DFT results

| Crystal | Space group | Theory | Remark | Result |
|---|---|---|---|---|
| TaTeO5 | P1 | DFT (r2SCAN) | signs depend on the cell's orientation | electro-optic coefficient r13 3.36 pm/V; electro-optic coefficient r12 -3.07 pm/V; electro-optic coefficient r61 -2.57 pm/V; electro-optic coefficient r23 2.53 pm/V; electro-optic coefficient r22 -2.21 pm/V; electro-optic coefficient r51 2.02 pm/V |
| ordered Mg₀.₂₅Cd₀.₇₅Se | P-43m | r2SCAN and r2SCAN+rVV10 | signs depend on the cell's orientation | electro-optic coefficient r41 -3.10 pm/V |
| MgGeAs2 | I-42d | DFT (r2SCAN) | signs depend on the cell's orientation | electro-optic coefficient r63 -4.40 pm/V; electro-optic coefficient r41 -4.11 pm/V |
| Ag₂GaBS₄ | I-4 | DFT (r2SCAN) | signs depend on the cell's orientation | electro-optic coefficient r41 -2.61 pm/V; electro-optic coefficient r63 -2.13 pm/V; electro-optic coefficient r51 1.61 pm/V; electro-optic coefficient r13 1.51 pm/V |